Calculated properties

Calculations on a neutral Se-on-W antisite in 2H-WSe2 (P63/mmc) (24-atom cell) with r2SCANh (remark: doubtful) yield a net μ_spin per cell of 0.500 μ_B and a highest spin moment of any atom of 0.093 μ_B.
With DFT (PBEsol), we obtain for antimony substituting for selenium (Sb_Se) (site 1 of 2) in LGSe (LiGaSe2) (Pna21) (site fraction 1/16) a net μ_spin per cell of 1 μ_B and a highest spin moment of any atom of 0.274 μ_B.
With SCAN, we obtain for a neutral gallium-site vacancy (V_Ga) (next to 3 As and 1 P) in Ga3AlP3As (P3m1) (32-atom supercell) (remark: doubtful: the moment doesn't fit the electron count, so bands are partly filled on this k-mesh) a net μ_spin per cell of 1.166 μ_B and a highest spin moment of any atom of 0.259 μ_B.
Calculations on a neutral germanium interstitial (Ge_i) in dicalcium germanide (Ca2Ge) (I4/mmm) (+1.5% biaxial strain in the (001) plane, 24-atom supercell) with r2SCAN meta-GGA (remark: doubtful: the moment doesn't fit the electron count, so bands are partly filled on this k-mesh) yield a net μ_spin per cell of 1.135 μ_B and a highest spin moment of any atom of 0.201 μ_B.
With r2SCAN+rVV10, we obtain for indium substituting for tin (In_Sn) in barium tin titanium oxide (Ba2SnTiO6) (Fm-3m) (site fraction 1/4) (remark: doubtful) a net μ_spin per cell of 0.291 μ_B and a highest spin moment of any atom of 0.025 μ_B.
With r2SCAN meta-GGA, we obtain for a neutral rubidium-site vacancy (V_Rb) (4-fold site) in Rb4STe (R-3m) (24-atom supercell) a net μ_spin per cell of 1 μ_B and a highest spin moment of any atom of 0.139 μ_B.
Calculations on neutral hydrogen at an interstitial site (H_i) in cubic zinc telluride (32-atom supercell) with DFT (PBEsol) (remark: doubtful) yield a net μ_spin per cell of 0.253 μ_B and a highest spin moment of any atom of 0.070 μ_B.
Calculations on Sb substituting for Se (site 1 of 2) in Cd5S3Se2 (R3m) (16.7% Sb) with MS2 (remark: doubtful: the moment doesn't fit the electron count, so bands are partly filled on this k-mesh) yield a net μ_spin per cell of 0.750 μ_B and a highest spin moment of any atom of 0.167 μ_B.
With vdW-DF-cx, we obtain for a neutral chlorine-site vacancy (V_Cl) in NbS2Cl2 (C2/m) (30-atom supercell) a net μ_spin per cell of 1 μ_B and a highest spin moment of any atom of 0.598 μ_B.
Calculations on Nb substituting for Hf in HfZr4O10 (I4/m) (1 in 4) with WC yield a net μ_spin per cell of 1 μ_B and a highest spin moment of any atom of 0.788 μ_B.
Calculations on a neutral nitrogen-site vacancy (V_N) (site 2 of 2) in beta-silicon nitride (P63/m) (28-atom supercell) with PW91 (remark: doubtful) yield a net μ_spin per cell of 0.288 μ_B and a highest spin moment of any atom of 0.042 μ_B.
With r2SCAN+D3(BJ)-ATM, we obtain for fluorine substituting for oxygen (F_O) (next to 2 Ta and 1 Y) in yttrium scandium tantalum oxide (YScTa2O8) (P2) (with 12.5% fluorine) a net μ_spin per cell of 1 μ_B and a highest spin moment of any atom of 0.132 μ_B.